compound, symmetry, case, theory, remark, result
magnesium oxide (MgO), "Fm-3m, cubic", "Ga_Mg-Sc_Mg pair, charge -1, spin 1/2, about C2v symmetry, nucleus: O with 5 Mg at 2.03 to 2.13 Å and 1 Sc at 2.20 Å, 2.2 Å from the atom with the most spin, mean of 2 alike", PBEsol on HSE06 geometries, not a gapped ground state in this method, Fermi contact hyperfine coupling a_iso of ¹⁷O -5.94 MHz; electron–nuclear dipolar coupling constant T for ¹⁷O (A∥ = A_iso + 2T) -3.49 MHz; net spin within the atom's Voronoi cell 0.030 electrons
alpha-alumina, -, "F_O-Mg_Al pair, charge -1, spin 1/2, about C1 symmetry, nucleus: O with 4 Al at 1.86 to 1.99 Å, 1.9 Å from the atom with the most spin", DD-PBE0 on HSE06 geometries, this charge is never the stable one, Fermi contact hyperfine coupling a_iso of ¹⁷O -62.8 MHz; electron–nuclear dipolar coupling constant T for ¹⁷O (A∥ = A_iso + 2T) -3.24 MHz; ¹⁷O NQCC 2.41 MHz; net spin within the atom's Voronoi cell 0.029 electrons
baddeleyite (zirconia), -, "Pd_Zr, charge -1, spin 1/2, about C1 symmetry, nucleus: O with 1 Pd at 1.97 Å and 2 Zr at 2.03 to 2.13 Å, 1.97 Å from the atom with the most spin", DD-PBE0 on HSE06 geometries, -, Fermi contact hyperfine coupling a_iso of ¹⁷O -13.0 MHz; electron–nuclear dipolar coupling constant T for ¹⁷O (A∥ = A_iso + 2T) -3.57 MHz; ¹⁷O NQCC -5.88 MHz; net spin within the atom's Voronoi cell 0.018 electrons
wurtzite zinc oxide, "P63mc, hexagonal", "Ag_Zn-V_O pair, charge 0, spin 1/2, about Cs symmetry, nucleus: O with 4 Zn at 1.94 to 1.99 Å, 3.5 Å from the atom with the most spin, mean of 2 alike", HSE, this charge is never the stable one, Fermi contact hyperfine coupling a_iso of ¹⁷O -13.6 MHz; electron–nuclear dipolar coupling constant T for ¹⁷O (A∥ = A_iso + 2T) -4.51 MHz; ¹⁷O NQCC -0.84 MHz; quadrupolar asymmetry parameter ηQ 0.43; net spin within the atom's Voronoi cell 0.028 electrons; PAW-sphere s spin population of the atom 0.002 electrons
rutile tin dioxide, -, "W_Sn, charge +1, spin 1/2, about D2h symmetry, nucleus: O with 3 Sn at 2.06 Å, 3.61 Å from the atom with the most spin, mean of 4 alike", PBEsol on HSE06 geometries, sensitive to the k-mesh, Fermi contact hyperfine coupling a_iso of ¹⁷O -0.68 MHz; electron–nuclear dipolar coupling constant T for ¹⁷O (A∥ = A_iso + 2T) 0.23 MHz; ¹⁷O NQCC 6.62 MHz; net spin within the atom's Voronoi cell 0.002 electrons
ferroelectric orthorhombic hafnium oxide, -, "Ti_Hf-H_i pair, charge 0, spin 1/2, about C1 symmetry, nucleus: O with 1 Ti at 2.08 Å and 3 Hf at 2.12 to 2.22 Å, 2.08 Å from the atom with the most spin", HSE, the electron may be partly the host's own, Fermi contact hyperfine coupling a_iso of ¹⁷O 2.84 MHz; electron–nuclear dipolar coupling constant T for ¹⁷O (A∥ = A_iso + 2T) -2.29 MHz; ¹⁷O NQCC -1.09 MHz; quadrupolar asymmetry parameter ηQ 0.24; net spin within the atom's Voronoi cell 0.016 electrons; p-projected spin magnetization within the atom's PAW sphere 0.002 electrons
HfZrO4, Pc, "Mg on Hf's site next to Ti on Hf's site, polar orthorhombic phase, Hf and Zr in alternate (001) planes, charge -1, spin 1/2, about C1 symmetry, nucleus: O with 2 Zr at 2.04 to 2.15 Å and 1 Hf at 2.15 Å, 2.81 Å from the atom with the most spin", HSE, this charge is never the stable one, Fermi contact hyperfine coupling a_iso of ¹⁷O -5.06 MHz; electron–nuclear dipolar coupling constant T for ¹⁷O (A∥ = A_iso + 2T) -4.12 MHz; ¹⁷O NQCC 2.17 MHz; quadrupolar asymmetry parameter ηQ 0.78; net spin within the atom's Voronoi cell 0.021 electrons; PAW-sphere s spin population of the atom 0.001 electrons
β-gallium oxide, "C2/m, monoclinic", "Fe_Ga-Li_Ga pair, charge -1, spin 2, on the Ga site with 4 O at a mean 1.84 Å and the Ga site with 6 O at a mean 2.00 Å, about C1 symmetry, nucleus: O with 2 Ga at 1.84 to 1.85 Å and 1 Fe at 1.93 Å, 1.93 Å from the atom with the most spin", HSE, -, Fermi contact hyperfine coupling a_iso of ¹⁷O -15.2 MHz; electron–nuclear dipolar coupling constant T for ¹⁷O (A∥ = A_iso + 2T) 1.69 MHz; ¹⁷O NQCC 6.61 MHz; quadrupolar asymmetry parameter ηQ 0.19; net spin within the atom's Voronoi cell 0.073 electrons; PAW-sphere s spin population of the atom 0.007 electrons
rutile germanium dioxide, -, "Cr_Ge, charge 0, spin 1, about D2h symmetry, nucleus: O with 2 Ge at 1.89 Å and 1 Cr at 1.90 Å, 1.9 Å from the atom with the most spin, mean of 2 alike", PBEsol on HSE06 geometries, -, Fermi contact hyperfine coupling a_iso of ¹⁷O 4.21 MHz; electron–nuclear dipolar coupling constant T for ¹⁷O (A∥ = A_iso + 2T) 1.94 MHz; ¹⁷O NQCC 5.51 MHz; net spin within the atom's Voronoi cell -0.021 electrons
hafnon (hafnium silicate), -, "Sc_Hf, charge 0, spin 1/2, about C1 symmetry, nucleus: O with 1 Si at 1.63 Å, 1 Sc at 2.17 Å and 1 Hf at 2.20 Å, 2.62 Å from the atom with the most spin", DD-PBE0 on HSE06 geometries, "a lower, rearranged state exists", Fermi contact hyperfine coupling a_iso of ¹⁷O -7.09 MHz; electron–nuclear dipolar coupling constant T for ¹⁷O (A∥ = A_iso + 2T) -3.14 MHz; net spin within the atom's Voronoi cell 0.016 electrons
low quartz (silica), -, "Al_Si-Sn_Si pair, charge 0, spin 1/2, about C1 symmetry, nucleus: O with 1 Si at 1.61 Å and 1 Al at 1.71 Å, 2.52 Å from the atom with the most spin", PBEsol on HSE06 geometries, "HSE06, which gave the structure, may spread the hole too far", Fermi contact hyperfine coupling a_iso of ¹⁷O -13.1 MHz; electron–nuclear dipolar coupling constant T for ¹⁷O (A∥ = A_iso + 2T) -35.6 MHz; ¹⁷O NQCC 3.46 MHz; net spin within the atom's Voronoi cell 0.228 electrons
bixbyite indium oxide, "Ia-3, cubic", "Se_O, charge +1, spin 1/2, about C1 symmetry, nucleus: O with 4 In at 2.22 to 2.49 Å and 1 Se at 2.36 Å, 2.36 Å from the atom with the most spin", PBEsol on HSE06 geometries, this charge is never the stable one, Fermi contact hyperfine coupling a_iso of ¹⁷O -85.2 MHz; electron–nuclear dipolar coupling constant T for ¹⁷O (A∥ = A_iso + 2T) -48.1 MHz; ¹⁷O NQCC -3.98 MHz; net spin within the atom's Voronoi cell 0.310 electrons
cubic Y2O3, Ia-3, "Hf on Y's site, charge 0, spin 1/2, on the Y site with 6 O at a mean 2.28 Å, about C1 symmetry, nucleus: O with 4 Y at 2.21 to 2.29 Å, 4.47 Å from the atom with the most spin", r2SCAN on HSE06 geometries, in a test radical the isotropic part was over 25% off the all-electron value, Fermi contact hyperfine coupling a_iso of ¹⁷O -16.8 MHz; electron–nuclear dipolar coupling constant T for ¹⁷O (A∥ = A_iso + 2T) -3.91 MHz
A-lanthanum oxide, -, "Ge_La-Ge_La pair, charge +1, spin 1/2, about C1 symmetry, nucleus: O with 1 Ge at 1.79 Å and 2 La at 2.44 to 2.45 Å, 2.74 Å from the atom with the most spin", HSE, this charge is never the stable one, Fermi contact hyperfine coupling a_iso of ¹⁷O -43.1 MHz; electron–nuclear dipolar coupling constant T for ¹⁷O (A∥ = A_iso + 2T) -6.68 MHz; ¹⁷O NQCC -4.41 MHz; quadrupolar asymmetry parameter ηQ 0.40; net spin within the atom's Voronoi cell 0.055 electrons; PAW-sphere s spin population of the atom 0.005 electrons
zircon (ZrSiO4), -, "Al_Si-N_O pair, charge +3, spin 1/2, about C1 symmetry, nucleus: O with 1 Si at 1.63 Å and 2 Zr at 2.16 to 2.23 Å, 3.17 Å from the atom with the most spin", DD-PBE0 on HSE06 geometries, -, Fermi contact hyperfine coupling a_iso of ¹⁷O -1.25 MHz; electron–nuclear dipolar coupling constant T for ¹⁷O (A∥ = A_iso + 2T) -0.96 MHz; ¹⁷O NQCC -2.40 MHz; net spin within the atom's Voronoi cell 0.005 electrons
sinoite (disilicon dinitride oxide), -, "B_Si-B_Si pair, charge -1, spin 1/2, about C1 symmetry, nucleus: O with 1 B at 1.47 Å and 1 Si at 1.61 Å, 2.51 Å from the atom with the most spin", PBEsol on HSE06 geometries, -, Fermi contact hyperfine coupling a_iso of ¹⁷O -1.88 MHz; electron–nuclear dipolar coupling constant T for ¹⁷O (A∥ = A_iso + 2T) -7.15 MHz; ¹⁷O NQCC -6.23 MHz; net spin within the atom's Voronoi cell 0.042 electrons